ReO3-type O3W / HSE06@PBE / calculated band gap 2.2 eV; vs observed: O3W (monoclinic, P21/c): band gap = 2.8 eV